1. Ga<sub>2</sub>Al<sub>4</sub>P<sub>3</sub>As<sub>3</sub> (P3m1): DFT (PBEsol) (remark: without LO-TO splitting) highest optical phonon frequency at Γ 451 cm⁻¹
2. LiCu<sub>3</sub> intermetallic (Pm-3m), applied [110]–[001] shear of +3.6%: vdW-DF2 (remark: without LO-TO splitting) highest optical phonon frequency at Γ 361 cm⁻¹
3. Sr4Bi2O (I4mm): r2SCAN meta-GGA (remark: without LO-TO splitting) highest optical phonon frequency at Γ 275 cm⁻¹
4. Pd<sub>3</sub>In intermetallic (Pm-3m), -1.5% (111) biaxial strain: HSE06 hybrid DFT (remark: without LO-TO splitting) highest optical phonon frequency at Γ 207 cm⁻¹
5. CsPH<sub>2</sub> (Imm2): SOGGA (remark: without LO-TO splitting) highest optical phonon frequency at Γ 2262 cm⁻¹
6. Sc3Sb2Se (Immm), -2.4% uniaxial strain along [100]: DFT (PBEsol) (remark: without LO-TO splitting) highest optical phonon frequency at Γ 251 cm⁻¹
7. Ir<sub>3</sub>PtSn<sub>8</sub> intermetallic (Pm-3m): DFT (PBEsol) (remark: without LO-TO splitting) highest optical phonon frequency at Γ 179 cm⁻¹
8. NbCoPtSi2 (I-4m2): HSE12 (remark: doubtful: the cells may be in different spin or electronic states, so their differences needn't come from the stated change; without LO-TO splitting) highest optical phonon frequency at Γ 595 cm⁻¹
9. beryllium lead tin telluride BePbSn<sub>2</sub>Te<sub>4</sub> (P2/m): PET-OMAD-S (machine-learned potential) (remark: without LO-TO splitting) highest optical phonon frequency at Γ 177 cm⁻¹
10. PtSi4C4Sn (P3m1), +0.5% biaxial strain in the (11-20) plane: PET-OMat-S (machine-learned potential) (remark: without LO-TO splitting) highest optical phonon frequency at Γ 863 cm⁻¹
11. B6P2AsSb3 (P3m1), -0.8% biaxial strain in the (10-10) plane: PET-MAD-S 1.6 (machine-learned potential) (remark: without LO-TO splitting) highest optical phonon frequency at Γ 783 cm⁻¹
12. zinc gallium germanide ZnGa<sub>3</sub>Ge<sub>4</sub> (Imm2): DFT (PBEsol) (remark: without LO-TO splitting) highest optical phonon frequency at Γ 180 cm⁻¹
13. Rh<sub>2</sub>Sn<sub>3</sub>Pb intermetallic (Fmm2): r2SCAN meta-GGA (remark: without LO-TO splitting) highest optical phonon frequency at Γ 212 cm⁻¹
14. NiAuPb<sub>2</sub> intermetallic (P-3m1), -3.6% equibiaxial strain in (10-10), other strain components zero: PET-MAD-S 1.6 (machine-learned potential) (remark: without LO-TO splitting) highest optical phonon frequency at Γ 249 cm⁻¹
15. lead titanium tin oxide PbTi<sub>2</sub>SnO<sub>6</sub> (Amm2), +3.6% equibiaxial strain in (001), other strain components zero: DFT (PBEsol) (remark: without LO-TO splitting) highest optical phonon frequency at Γ 830 cm⁻¹
16. chromium gallium carbide Cr<sub>2</sub>GaC (R3m): MACE-MPA-0 (machine-learned potential) (remark: without LO-TO splitting) highest optical phonon frequency at Γ 548 cm⁻¹
17. CsSnGaF6 (P1), -1.2% uniaxial strain along [001]: HSE06 hybrid DFT (remark: doubtful: this method may have relaxed the cell to another structure than the given one; without LO-TO splitting) highest optical phonon frequency at Γ 568 cm⁻¹
18. CoMoCu intermetallic (P4/nmm): PET-OMat-S (machine-learned potential) (remark: without LO-TO splitting) highest optical phonon frequency at Γ 225 cm⁻¹
19. ScAgCd2 (Fm-3m): SevenNet-l3i5 (machine-learned potential) (remark: without LO-TO splitting) highest optical phonon frequency at Γ 159 cm⁻¹
20. AgInP2Se5S (P1): r2SCAN+D3(BJ) (remark: without LO-TO splitting) highest optical phonon frequency at Γ 539 cm⁻¹
21. GeSi<sub>11</sub> (P-4m2): DFT (PBEsol) (remark: without LO-TO splitting) highest optical phonon frequency at Γ 503 cm⁻¹
22. Pb<sub>3</sub>SSe<sub>2</sub> (C2/c): optB88-vdW (remark: without LO-TO splitting) highest optical phonon frequency at Γ 181 cm⁻¹
23. cesium potassium copper arsenide CsK<sub>2</sub>Cu<sub>3</sub>As<sub>2</sub> (R-3m), at a pressure of 2 GPa: DFT (PBEsol) (remark: without LO-TO splitting) highest optical phonon frequency at Γ 306 cm⁻¹
24. VIr<sub>2</sub>Ni<sub>2</sub> intermetallic (C2/m): HSE06 hybrid DFT (remark: without LO-TO splitting) highest optical phonon frequency at Γ 240 cm⁻¹
25. cesium rubidium magnesium hydride Cs<sub>2</sub>RbMg<sub>3</sub>H<sub>9</sub> (R-3m), under uniaxial strain of -2% in the [11-20] direction: r2SCAN meta-GGA (remark: without LO-TO splitting) highest optical phonon frequency at Γ 1278 cm⁻¹
26. Na<sub>2</sub>TeBr<sub>3</sub>Cl<sub>3</sub> (Cm): HSE12 (remark: without LO-TO splitting) highest optical phonon frequency at Γ 276 cm⁻¹
27. rubidium indium selenide RbInSe (Cmcm): PET-MAD-S 1.6 (machine-learned potential) (remark: without LO-TO splitting) highest optical phonon frequency at Γ 179 cm⁻¹
28. HfNi<sub>4</sub>Pt intermetallic (F-43m): r2SCAN meta-GGA (remark: without LO-TO splitting) highest optical phonon frequency at Γ 387 cm⁻¹
29. Cd<sub>4</sub>Hg<sub>2</sub>S<sub>4</sub>TeSe (P1), +4.5% equibiaxial strain in (001), other strain components zero: Stillinger-Weber (force field) (remark: without LO-TO splitting) highest optical phonon frequency at Γ 333 cm⁻¹
30. RuGa<sub>2</sub>Al<sub>6</sub> intermetallic (P-62m): DFT (PBEsol) (remark: without LO-TO splitting) highest optical phonon frequency at Γ 331 cm⁻¹
31. KRb2VO4 (I-42m), external pressure of 2.5 GPa: DFT (PBEsol) (remark: without LO-TO splitting) highest optical phonon frequency at Γ 825 cm⁻¹
32. TiNb<sub>3</sub> intermetallic (Immm): DFT (PBEsol) (remark: without LO-TO splitting) highest optical phonon frequency at Γ 222 cm⁻¹